DFT results

According to r2SCAN+rVV10, AlEt3 adsorbed on bare bixbyite In2O3(111) (coverage 0.56 per nm², reacted: split into AlC4H10 (on O) and C2H5 (on O), 1 Al-C bond opened) (remark: not checked against measurements; electrons probably enter the slab's conduction band, so it's sensitive to the cell and method; counts from the monomer, though the vapour can be largely dimers; other products may be lower) has an adsorption energy of the reacted state relative to the gas-phase molecule (negative if exothermic) of -3.41 eV. At the HSE06-D3//r2SCAN+rVV10 level, EtSH adsorbed on bare Si(111), with adatoms and rest atoms (2×2) (coverage 0.65 per nm², reacted: split into C2H5S (on Si) and H (on Si), 1 S-H bond opened) (remark: the same calculation in r2SCAN+rVV10 missed its lab check; other products may be lower) shows an adsorption energy of the reacted state relative to the gas-phase molecule (negative if exothermic) of -2.62 eV. According to rev-vdW-DF2//r2SCAN+rVV10, Ti(OiPr)4 adsorbed on bare rutile TiO2(110) (coverage 0.65 per nm², reacted: split into TiC9H21O3 (on O and Ti) and C3H7O (on Ti), 1 Ti-O bond opened) (remark: not checked against measurements; depends on the slab's thickness; other products may be lower) has an adsorption energy of the reacted state relative to the gas-phase molecule (negative if exothermic) of -2.79 eV. At the RPBE-D3//r2SCAN+rVV10 level, OH adsorbed on GaAs(110), with one OH on each top Ga and one H on each top As (coverage 0.74 per nm², reacted: OH2 (with H from the surface, unbound)) (remark: not checked against measurements; the surface is metastable, as it has a lower form; other products may be lower) shows an adsorption energy of the reacted state relative to the gas-phase molecule (negative if exothermic) of -2.69 eV. At the rev-vdW-DF2//r2SCAN+rVV10 level, SiH2(NEt2)2 adsorbed on bare β-Ga2O3(010) (coverage 0.49 per nm², reacted: split into SiC8H21N2 (on Ga and O) and H (on Ga), 1 Si-H bond opened) (remark: not checked against measurements; the surface is metastable, as it has a lower form; other products may be lower) shows an adsorption energy of the reacted state relative to the gas-phase molecule (negative if exothermic) of -3.39 eV.